We ran scalar-relativistic r2SCAN on an isolated Cd⁰–Os⁰ atom pair (lowest-energy state found, classical scattering from the repulsive branch, as a function of c.m. collision energy) (remark: not checked against measurements) and found that its cross section for momentum transfer at an energy of 100 eV is 5.44 Å², its cross section for momentum transfer at an energy of 300 eV is 3.52 Å², its cross section for momentum transfer at an energy of 1000 eV is 2.05 Å² and its cross section for momentum transfer at an energy of 3000 eV is 1.17 Å².
When an isolated Y⁰–Ta⁰ atom pair (lowest-energy state found, classical scattering from the repulsive branch, as a function of c.m. collision energy) is calculated with scalar-relativistic CCSD(T) (remark: not checked against measurements), the cross section for momentum transfer at an energy of 100 eV is 4.97 Å², the cross section for momentum transfer at an energy of 300 eV is 3.23 Å², the cross section for momentum transfer at an energy of 1000 eV is 1.85 Å² and the cross section for momentum transfer at an energy of 3000 eV is 1.03 Å².
When an isolated Ge⁰–Kr⁰ atom pair (lowest-energy state found, classical scattering from the repulsive branch, as a function of c.m. collision energy) is calculated with scalar-relativistic CCSD(T) (remark: not checked against measurements), the cross section for momentum transfer at an energy of 100 eV is 4.34 Å², the cross section for momentum transfer at an energy of 300 eV is 2.58 Å², the cross section for momentum transfer at an energy of 1000 eV is 1.41 Å² and the cross section for momentum transfer at an energy of 3000 eV is 0.738 Å².
When an isolated pair of neutral Al and Se atoms (lowest electronic state found, classical scattering by the repulsive part of the potential, by centre-of-mass energy) is calculated with scalar-relativistic r2SCAN (remark: not checked against measurements; the basis may hold a barely bound electron too tightly), the cross section for momentum transfer at an energy of 1000 eV is 0.951 Å² and the cross section for momentum transfer at an energy of 3000 eV is 0.436 Å².